Calculations on AsBIn$_{3}$P$_{3}$ (Amm2) with DFT (PBEsol) yield a ΔH$_{f}$ of 0.00 eV per atom.

With PET-OMAD-S (machine-learned potential), we obtain for Ag$_{2}$La$_{2}$S$_{5}$SeSr$_{2}$ (Cm) a ΔH$_{f}$ of -1.57 eV per atom.

Calculations on BiGaO$_{6}$Zn$_{2}$ (R3) with DFT-LDA (remark: doubtful: it includes the strain energy of another functional's geometry) yield a ΔH$_{f}$ of -1.70 eV per atom.

Calculations on BaNSnSr$_{2}$ (P4/mmm) with DFT-LDA yield a ΔH$_{f}$ of -0.78 eV per atom.